Computed values

Formula & Space group & Case & Method & Remark & Result & experimental value \\
\hline
SnIn2Se4 & - & sheet & PET-OMat-S (machine-learned potential) & doubtful: it includes the strain energy of another functional's geometry & formation energy -0.47 eV per atom & - \\
AuAgI2 & R3m & - & DFT-PBEsol & - & formation energy -0.19 eV per atom & - \\
trigonal Ge$_2$Ga$_2$Te$_5$ & P$\bar{3}$m1 & under 2 GPa pressure & DFT (LDA) & - & density of states at the Fermi level 0.384 states/eV per atom & - \\
Ni2In-type SnMg$_2$ & P6$_3$/mmc & - & DFT-PBEsol & - & density 4.131 g/cm³; mean distance to the nearest neighbour 2.960 Å; lattice constant a 5.006 Å; lattice constant c 6.197 Å; mean distance from the Mg site to its first shell of neighbours 3.204 Å & SnMg2 (antifluorite, Fm-3m): density 3.59 g/cm³ \\
Ruddlesden-Popper CoLa$_2$O$_4$ & I4/mmm & - & MACE-MPA-0 (machine-learned potential) & - & shear modulus (Hill average) 55.75 GPa; Young's modulus (Hill average) 146.7 GPa; elastic constant C11 201.2 GPa; elastic constant C12 68.06 GPa; elastic constant C13 106.5 GPa; elastic constant C33 248.2 GPa & - \\
orthorhombic NbTa$_2$Si$_6$ & C222 & +1.5% (001) biaxial strain & DFT-PBEsol & - & volume 14.7 Å³ per atom & - \\
orthorhombic HfNbTi2O8 & No. 47 & - & DFT-PBEsol & - & formation energy -3.10 eV per atom & - \\
SrFeCO2 & P4/mmm & +1.5% uniaxial strain along [001] & RPBE & - & volume 12.5 Å³ per atom & - \\
Hg$_2$PBr & - & isolated sheet & RPBE & without LO-TO splitting & highest zone-center phonon 274 cm⁻¹ & - \\
orthorhombic Zn$_3$SO$_2$ & Cmc2$_1$ & +1% (001) biaxial strain & DFT-PBE & - & hole mass (harmonic mean over directions) 0.432 m_e; energy relative to the unstrained cell 1.533 meV/atom; mean in-plane stress, positive in tension 1.754 GPa & - \\
K3Br2I & P-6m2 & - & DFT-PBEsol & - & volume 37.9 Å³ per atom & - \\
monoclinic VTa$_3$C$_4$ & P2$_1$/m & - & SevenNet-0 (machine-learned potential) & - & volume 10.7 Å³ per atom & - \\
rhombohedral SnGeSeTe & R3m & uniaxial strain ε = +2% along [0001] & DFT-PBE & - & energy relative to the unstrained cell 0.902 meV/atom; uniaxial stress, positive in tension 0.501 GPa & - \\
rhombohedral Sn$_2$Si$_3$C$_2$Ge$_3$ & R3m & -2.4% (0001) biaxial strain & DFT-PBEsol & - & lattice constant a 3.651 Å; lattice constant c 47.92 Å; density 5.075 g/cm³; mean distance to the nearest neighbour 2.183 Å; shortest distance from Sn to its first shell of neighbours 2.171 Å; longest distance from Sn to its first shell of neighbours 2.231 Å & - \\
tetragonal SrFCl & P4/nmm & lattice fixed to that of BaFCl & DFT-HSE06 & - & calculated smallest direct gap 6.724 eV & - \\
cassiterite (SnO$_2$) & - & +1.5% (001) biaxial strain & DFT-PBE & - & electron effective mass 0.16 electron masses & unstrained SnO2 (P42/mnm): electron mass 0.3 m_e (density-of-states) \\
TiNbAlC & P-3m1 & +0.75% biaxial strain in the (0001) plane & DFT-PBEsol & - & strain normal to the (0001) plane -0.446 % & - \\
orthorhombic SnGeO$_4$ & Cmmm & uniaxial strain ε = +2% along [001] & DFT (LDA) & - & volume 10.6 Å³ per atom & - \\
tetragonal ZrNiLa$_2$O$_6$ & P4/mmm & - & DFT-PBE & - & calculated band gap 0.00 eV & - \\
LiKH2Te2 & Pm & +1.6% uniaxial strain along [001], other dimensions held & DFT-PBE & - & electron effective mass 0.52 electron masses & - \\
hexagonal Fe$_7$GdLu$_2$Si$_2$ & P6$_3$/mmc & - & PBE+U & - & volume 14.9 Å³ per atom & - \\
PtPdSi2 & Pmc21 & -3% biaxial strain in the (001) plane, other dimensions held & DFT-PBE & - & energy relative to the unstrained cell 35.53 meV/atom; mean in-plane stress, positive in tension -13.14 GPa & - \\
orthorhombic NbZrN$_2$ & Pmmn & - & LAK & - & calculated band gap 0.00 eV & - \\
monoclinic NiPdPt$_2$Si$_4$ & Pm & - & DFT (LDA) & - & formation energy -0.66 eV per atom & - \\